Crystal	Space group	Case	Functional	Remark	Result
Cl-covered Ge(001)-2×1	-	reaction SiH2(g) + Cl* → SiH2Cl* (insertion in a surface bond) at a surface Sn atom next to Ge, 2.56 nm² cell	ωB97M-V//r2SCAN+rVV10	not checked against measurements; a lower path may exist; a structure isn't fully relaxed	saddle-point energy relative to the separated reactants -1.42 eV
α-cristobalite SiO2(101) with 4.9 single silanols per nm²	-	band of the Si-O stretch of OH bonded to Si (mixed with the bend of OH bonded to Si; motion of the slab's own bonds; the lower in wavenumber of 2 such; one mode per cell) at the reacting site before the step O-Hf(C5H5)2Cl* + H2O → O-Hf(C5H5)2(OH)* + HCl (earlier: HfCp2Cl2 binds at O-H and loses Cl as HCl), 1.6 nm² cell	r2SCAN+rVV10	-	average length of the bonds undergoing the stretching vibration 1.627 Å; Cartesian IFC between the bonded atoms in the bond direction 26.7 eV/Å²; fraction of the band's vibrational character from the assigned motion 45 %
an intermediate of the gas-phase ligand exchange VOCl3 + Al(N(CH3)2)3 → VO(N(CH3)2)Cl2 + Al(N(CH3)2)2Cl	-	singlet, with both the old and the new bonds	ωB97X-D3(BJ)	-	ΔS(298 K, 1 bar) relative to separated reactants -193.2 J/(mol K); net Hirshfeld charge on the first reactant moiety -0.11 e
clean (0001) surface of ruthenium	-	band of the rock of CH3 bonded to three Ru (the lower in wavenumber of 2 such; one mode per cell) at the reacting site after the step OMe* → O* + CH3* (earlier: OMe is adsorbed alone), cell area 1.0 nm²	rev-vdW-DF2	not checked against measurements; the product may have lower forms	infrared intensity I_⊥ (per cell, field perpendicular to the surface plane) 0.0 km/mol
copper dialuminide (CuAl2)	I4/mcm, tetragonal	freestanding 1.1 nm (100) film, 11-atomic-layer slab with two Al-terminated surfaces, each cleaved 1.09 Å above the underlying Al layer, top side carrying an ordered H adlayer of 3.5 × 10¹⁴ atoms/cm²	RPBE on rescaled r2SCAN geometries	this method missed its lab check on elements' work functions; partly reconstructed from the ideal cut	mean work function φ (upper and lower surfaces) 4.48 eV
Fe solute at the Σ3 (111)[1-10] STGB in fcc Cu	-	0.66 nm² per solute atom	PBEsol	the same calculation in r2SCAN missed its lab check	energy change on moving the solute from a substitutional site in bulk Cu to the most stable segregation site 0.01 eV
reaction Al(CH3)3* → Al(CH3)2* + CH3* on Al/Sc-terminated Al3Sc(111) precovered with 2.5 Me-amd per nm²	-	2.03 nm² cell, Me-amd: N,N'-dimethylacetamidinate	r2SCAN+rVV10//rev-vdW-DF2	the same calculation in rev-vdW-DF2 missed its lab check on clean surfaces' barriers; the layer rearranges into a higher form than its reference, and a lower one may exist; the barrier may be too high, as the path starts above the reactants' lowest state; the surface itself rearranges	activation energy from the adsorbed reactant 0.79 eV
polar orthorhombic (Pca21) Hf0.5Zr0.5O2 with Sc on 12.5% of the cation sites and Mo on 6.25% of the cation sites	-	cell and ions relaxed to zero stress, single Hf13Zr13Sc4Mo2O64 SQS cell, single-domain state, 1 along the long axis, 3 along P measured from the fluorite phase	r2SCAN+rVV10	-	clamped-ion term e33^(0) 0.63 C m⁻²; e33 (internal-strain contribution) -2.42 C m⁻²; elastic constant C33 without internal-strain relaxation 438 GPa
amorphous In-Ga oxide (In:Ga = 2:1)	-	In atom (bonded to 5 O and 1 H; to 6 O without the defect; 2.21 Å from the defect) at an O vacancy holding two H (charge 0; as two H on metals; the missing O was bonded to 4 In; nearest metals In at 2.2 Å, In at 2.2 Å, In at 2.3 Å, In at 2.4 Å and Ga at 3.7 Å)	r²SCAN	not checked against measurements; a learned potential made the glass; with the core hole its sign may differ	initial-state In 1s core-level binding energy shift relative to the In average in the defect-free film 0.53 eV; defect-induced initial-state shift in the In 1s binding energy of the same atom 0.46 eV
gas-phase abstraction Cu(P(CH3)3)Cp + CH3 → Cu(P(CH2)(CH3)2)Cp + CH4	-	-	ωB97M-V//ωB97X-D3(BJ)	this method missed its lab check on transition metals' reaction enthalpies	enthalpy of reaction at 298 K -17.1 kJ mol⁻¹; ΔG_rxn (100 °C, 1 bar) -19.3 kJ mol⁻¹; ΔG_rxn (200 °C, 1 bar) -19.8 kJ mol⁻¹; ΔG_rxn (300 °C, 1 bar) -20.2 kJ mol⁻¹; ΔG_rxn (400 °C, 1 bar) -20.5 kJ mol⁻¹
amorphous Ga-Zn oxide (Ga:Zn = 1:1)	-	O atom (bonded to 1 Ga and 3 Zn; 3.63 Å from the defect) at an O vacancy (charge +2; the missing O was bonded to 2 Ga and 1 Zn; nearest metals Ga at 3.0 Å, Zn at 3.0 Å, Ga at 3.0 Å, Ga at 3.0 Å and Ga at 3.7 Å)	HSE06 on r2SCAN geometries	such values missed their lab check; a learned potential made the glass; includes a lasting rearrangement of the glass	C_Q (e²qQ/h) of ¹⁷O -3.72 MHz
monoclinic hafnium oxide	-	Si_{Hf}–Si_{Hf}, spin-polarized, total moment 1 μB at charge state +1 and 0 μB at charge state 0	DD-r2SCAN	such values missed their lab check	1D effective phonon energy ħΩ, charge +1, +1/0 CCD 28 meV; energy released on relaxing charge state 0 from the equilibrium geometry of charge state +1 to its own 1.86 eV; Huang–Rhys factor S for relaxation in charge state 0 from the geometry of charge state +1 52; 1D effective phonon energy ħΩ, charge 0, +1/0 CCD 32 meV; PL FWHM (0 K, electron capture, initial charge +1) 0.67 eV